Q: What does a mean-field microkinetic model on rev-vdW-DF2 (worse than guessing on published processes) give for NiSi thermal ALD (Ni(acac)2 → SiH3N(CH3)2) on Ni/Si-terminated NiSi(111) (doses: 10 Pa for 2 s then 100 Pa for 10 s, with 5 s purges, acac: acetylacetonate) (remark: this model missed its lab check; growth from the precursor alone may be false; the model has no sink for the precursor's carbon, so any that stays limits growth; saturation is unsure, as dense layers rebuild the surface; no growth of NiSi, with solid SiO2 favoured; that may be false, as this functional puts deposition too far uphill; not yet steady)?
A: The net GPC (Ni, 100 °C) is 0.00 atoms/nm², the net GPC (Si, 100 °C) is 0.022 atoms/nm², the net GPC (Ni, 400 °C) is 0.00 atoms/nm² and the net GPC (Si, 400 °C) is 0.00 atoms/nm².

Q: What does a mean-field microkinetic model on optB88-vdW//rev-vdW-DF2 (worse than guessing on published processes) give for thermal ALD of NiSi2 on Si-terminated NiSi2(111) from Ni(CO)4, then SiH3CH3 (doses: 10 Pa for 2 s then 100 Pa for 10 s, with 5 s purges) (remark: this model missed its lab check; growth from the precursor alone may be false; the model has no sink for the precursor's carbon, so any that stays limits growth; saturation is unsure, as dense layers rebuild the surface; no growth of NiSi2, with solid SiC favoured; that may be false, as this functional puts deposition too far uphill)?
A: The net GPC (Ni, 100 °C) is 0.00 atoms/nm² and the net GPC (Si, 100 °C) is 0.00 atoms/nm².

Q: What does a mean-field microkinetic model on r²SCAN+rVV10//rev-vdW-DF2 (worse than guessing on published processes) give for thermal ALD of Ni2Si on Ni-terminated δ-Ni2Si(100) (axes b < a < c) from Ni(tmeda)Cl2, then SiCl4, then H2 (doses: 10 Pa for 2 s then 100 Pa for 10 s then 100 Pa for 10 s, with 5 s purges, tmeda: tetramethylethylenediamine) (remark: this model missed its lab check; growth from the precursor alone may be false; the model has no sink for the precursor's carbon, so any that stays limits growth; the precursor may be bound too weakly, as this method favours another spin; self-limited growth, off the film's composition)?
A: The net GPC (Ni, 300 °C) is 2.6 atoms/nm² and the net GPC (Si, 300 °C) is 0.00 atoms/nm².